r2SCAN + Landauer transport gives ruthenium at the Σ5 [001](310) symmetrical tilt grain boundary in fcc iridium (substituting for Ir, 4.28 solute atoms per nm²) (remark: this method missed its lab check on pure metals' clean boundaries; may not be converged) an impurity-induced excess boundary resistance (resistance × area) of 0.048 fΩ m², a specific resistance (resistance × area) of 0.837 fΩ m², an average reflection probability R of 63.1 % and an area-normalized Landauer conductance of 0.7539 ×10¹⁵ S/m².